| Crystal | System | Functional | Remark | Bader charge of the reacting Ta atom at the transition state [e] | Bader charge of the reacting N atom at the transition state [e] |
|---|---|---|---|---|---|
| α-cristobalite SiO2(101) with a single-silanol density of 4.9 nm⁻² | reaction O-Ta(NMe2)3(OH)* + H2O → O-Ta(NMe2)2(OH)2* + HNMe2 (co-reactant's ligand exchange; following O-H* + Ta(NMe2)5 → O-Ta(NMe2)4* + HNMe2 and then O-Ta(NMe2)4* + H2O → O-Ta(NMe2)3(OH)* + HNMe2; the grafted Ta is bonded to one O of the surface), 1.63 nm² cell | r²SCAN+rVV10 | charges from the smooth valence density | 2.78 | -1.26 |